First-principles data

Within DFT-r2SCAN, NbLuO₄ (space group No. 115) (at a pressure of 5 GPa) is found to have a change in volume of -2.504 %. Within DFT-r2SCAN, W₂C (space group No. 162) is found to have a volume of 12.5 Å³/atom. LiLa4VO8 (space group Cmmm) was studied in DFT-r2SCAN, where its largest spin moment on one atom equals 1.720 μB. Within DFT-PBEsol, a nanosheet of Ge₂SSe (isotropic in-plane strain of +2.4%) is found to have a hole mass (harmonic mean over directions) of 0.508 m_e. HfGe₄SiN₈ (space group No. 12) ([001] axis strained uniaxially by -1.5%) was studied in DFT-PBE, where its hole mass (harmonic mean over directions) equals 0.477 m_e. cubic double perovskite BiNaCs₂F₆ was studied in DFT-PBE, where its shear modulus (Hill average) equals 15.61 GPa, its Young's modulus (Hill average) equals 39.91 GPa, its elastic constant C11 equals 50.45 GPa, its elastic constant C12 equals 19.70 GPa and its elastic constant C44 equals 15.78 GPa. CdZnS2 (space group P-4m2) (+0.75% biaxial strain in the (001) plane) was studied in HSE06@PBE, where its calculated smallest direct gap equals 2.517 eV. GaP (space group R-3m) (-1% biaxial strain in the (11-20) plane) was studied in HSE06@PBE, where its calculated band gap equals 1.42 eV. Experiment gives unstrained GaP (sphalerite, F-43m) a band gap of 2.24 eV (298 K). NbVTa₂O₁₀ (space group No. 38) (at a pressure of 15 GPa) was studied in DFT-PBE, where its volume equals 14.3 Å³/atom. InAlN₂ (space group No. 8) (constrained to the InGaN₂ lattice) was studied in DFT-PBE, where its hole mass (harmonic mean over directions) equals 0.319 m_e. Within WC, PtCo₂RuSi₈ (space group No. 160) (remark: doubtful: it includes the strain energy of another functional's geometry) is found to have a formation energy of -0.47 eV/atom. SnZn₂Cd (space group No. 216) was studied in r²SCAN+D3(BJ), where its mean Fermi velocity equals 10.99 10⁵ m/s.